First-principles data

transition-state theory on optB88-vdW//r2SCAN+rVV10 gives H2 adsorbed on a-SiO₂ slab with 4.1 OH per nm² following Mo(CO)₆ → Mo(CO)₅(ads) + CO(g) (1.45 nm² cell) (remark: not checked against measurements; one patch of a glass that a learned potential made; the slab has a lower form) an Arrhenius desorption activation energy of the intact molecule at 250 °C of 0.01 eV, a log10 k_des (k_des in s⁻¹) for desorption of the intact molecule at 150 °C of 11.2, a log10 k_des (k_des in s⁻¹) for desorption of the intact molecule at 250 °C of 11.2, a log10 k_des (k_des in s⁻¹) for desorption of the intact molecule at 350 °C of 11.2 and a log10 k_des (k_des in s⁻¹) for desorption of the intact molecule at 450 °C of 11.2.